compound & space group & system & functional & remark & result \\
\hline
hexagonal tantalum(III) nitride (TaN) & P$\bar{6}$m2 & WC-type structure, under a constant hydrostatic tension of 2 GPa, in tension along [0001], other stresses relaxed, stress and strain counted from the hydrostatic state & DFT (r2SCAN) & past the first instability in r2SCAN & true tensile stress (at 17.5% tensile strain) 94.7 GPa; true tensile stress (at 20% tensile strain) 101.9 GPa; true tensile stress (at 22.5% tensile strain) 107.9 GPa; true tensile stress (at 25% tensile strain) 112.5 GPa; true tensile stress (at 27.5% tensile strain) 115.8 GPa; true tensile stress (at 30% tensile strain) 117.8 GPa \\
bare monoclinic ZrO2(-111) & - & surface O atom (bonded to 2 Zr, and to C of the adsorbate; 0.1 Å above the adsorbate-free surface's top heavy atom) beside intact adsorbed Mo(CO)6, coverage 0.75 per nm² & r2SCAN ΔSCF on r2SCAN+rVV10 geometries & its lab check passed, but had no case like this & core-level O 1s binding energy (from the vacuum level of the adsorbate-free surface, calibrated to one measured line) 536.44 eV; core-level O 1s binding-energy shift (relative to the substrate's own line) 1.29 eV; initial-state part of the O 1s shift (relative to the substrate's own line) 0.70 eV; final-state (screening) part of the O 1s shift (relative to the substrate's own line) 0.59 eV \\
bare Si(100) in the p(2×2) buckled-dimer reconstruction & - & O atom (bonded to C, and to Si of the surface) of intact adsorbed CF3COOH, coverage 0.85 per nm² & r2SCAN on r2SCAN+rVV10 geometries & at best metastable, as a reacted form is lower & Bader charge of O (ground state) -1.33 e; Bader charge of O (with the core hole, counting its charge) -0.79 e; adsorbate's gain of Bader electrons with the core hole (which overstates the charge transfer) 0.32 \\
Mo & Im-3m & (12 5 5) surface, unreconstructed, vicinal to (211) & DFT-PBEsol & not checked against measurements & surface energy 3.38 J/m2 \\